Computed values

an extra Co atom in amorphous Zn2SiO4, Fermi level at mid-gap; r2SCAN+rVV10 on r2SCAN geometries (remark: not checked against measurements; a learned potential made the glass); lowest-energy charge state: 2 e
interstitially incorporated Y in amorphous In2O3, Fermi level in the centre of the gap; r2SCAN+rVV10 on r2SCAN geometries (remark: not checked against measurements; a learned potential made the glass); lowest-energy charge state: 3 e
an extra W atom in amorphous TiO2, Fermi level at mid-gap; r2SCAN meta-GGA (remark: not checked against measurements; a learned potential made the glass); lowest-energy charge state: 6 e
cubic InP (space group F-43m), Al_In substitutional defect at a 90° Shockley partial with In core, Burgers vector 1/6⟨112⟩, line along ⟨110⟩, glide plane (111), core structure: glide set, with the double-period reconstruction, one defect per 16.7 Å of line; HSE06 on r2SCAN geometries (remark: not checked against measurements); most stable charge state at the dislocation core with the Fermi level 64% of the way up the gap: 0.00 e; stable q (bulk site, E_F 64% of the way from VBM to CBM): 0.00 e
interstitially incorporated In in amorphous LaAlO3, Fermi level in the centre of the gap; r2SCAN+rVV10 on r2SCAN geometries (remark: not checked against measurements; a learned potential made the glass); lowest-energy charge state: 3 e
interstitial Sc atom in sp²-bonded a-BN, Fermi level in the centre of the gap; r2SCAN meta-GGA (remark: not checked against measurements; the glass is a bond-switching model; the guest binds to a flaw of the glass in some cells; an electronic state is unsure); lowest-energy charge state: 1 e
extra Ca atom in PSG with P:Si = 1:8, Fermi level in the centre of the gap; r2SCAN+rVV10 on r2SCAN geometries (remark: not checked against measurements; the glass is a bond-switching model; no lower charge was tried); lowest-energy charge state: 0.00 e
hexagonal AlN (space group P63mc), Cd substituting for Al at an a-type threading edge dislocation (TED), Burgers vector 1/3⟨11-20⟩, line along [0001], glide plane (1-100), core structure: 4 ring, one defect per 10.0 Å of line; HSE06 on r2SCAN geometries (remark: not checked against measurements); most stable charge state at the dislocation core with the Fermi level at mid-gap: -1 e; equilibrium charge state q in the bulk for E_F = E_VBM + E_g/2: -1 e; charge transition level ε(0/-1) at the dislocation core, relative to the bulk VBM: 1.46 eV; Fermi level above the bulk VBM at which the defect in the bulk changes between charge states +1 and 0: 0.31 eV; Fermi level above the bulk VBM at which the defect in the bulk changes between charge states 0 and -1: 1.01 eV
an extra Sr atom in phosphosilicate glass with one P to eight Si, Fermi level at mid-gap; r2SCAN meta-GGA (remark: not checked against measurements; the glass is a bond-switching model); lowest-energy charge state: 2 e
an extra Ir atom in amorphous silicon oxycarbide with 9% C and no H, Fermi level at mid-gap; r2SCAN+rVV10 on r2SCAN geometries (remark: not checked against measurements; the glass is a bond-switching model); lowest-energy charge state: 0.00 e
densified glassy SiO2 with a single La interstitial, Fermi level in the centre of the gap; PBEsol on r2SCAN geometries (remark: not checked against measurements; the glass is a bond-switching model); lowest-energy charge state: 1 e
cubic GaAs (space group F-43m), interstitial Zn at the perfect screw dislocation, Burgers vector 1/2⟨110⟩, line along ⟨110⟩, core structure: glide set, reconstructed with a double period, one defect per 16.0 Å of line; HSE06 on r2SCAN geometries (remark: not checked against measurements); most stable charge state at the dislocation core with the Fermi level at mid-gap: 0.00 e; equilibrium charge state q in the bulk for E_F = E_VBM + E_g/2: 2 e; Fermi level above the bulk VBM at which the defect in the bulk changes between charge states +2 and 0: 0.78 eV
interstitially incorporated Co in amorphous SnO2, Fermi level in the centre of the gap; HSE06 on r2SCAN geometries (remark: not checked against measurements; a learned potential made the glass); lowest-energy charge state: 2 e
interstitially incorporated Al in amorphous HfAl2O5, Fermi level in the centre of the gap; DD-PBE0 on r2SCAN geometries (remark: not checked against measurements; a learned potential made the glass); lowest-energy charge state: 3 e
interstitial Ag in Si-rich a-SiN:H (13 at.% H), Fermi level in the centre of the gap; r2SCAN+rVV10 on r2SCAN geometries (remark: not checked against measurements; the glass is a bond-switching model; no lower charge was tried); lowest-energy charge state: -1 e